First-principles data

[rev-vdW-DF2//r2SCAN+rVV10] AlMe2Cl adsorbed on α-quartz SiO2(0001) with 9.7 geminal silanols per nm², 0.70 intact molecules per nm² (remark: the same calculation in r2SCAN+rVV10 missed its lab check; counts from the monomer, though the vapour can be largely dimers): adsorbate binding energy Eb (more negative = stronger binding) = -1.14 eV